First-principles data

- α-cristobalite SiO2(101) with 4.9 single silanols per nm², reaction O-MoCl4* + H2O + H2O → O-MoCl3(OH)* + HCl + H2O (co-reactant's ligand exchange; following O-H* + MoCl5 → O-MoCl4* + HCl; the grafted Mo is bonded to one O of the surface), 1.63 nm² cell: HSE06-D3(BJ)//r²SCAN+rVV10 with a CCSD(T) cluster correction (remark: not checked against measurements) coadsorption energy of the two molecules prior to reaction (negative when bound) -1.37 eV, net reaction energy including product desorption, from separated reactants to separated products 0.08 eV, energy change from separated reactants to products still adsorbed on the surface -0.74 eV, energy required to desorb both gaseous products 0.83 eV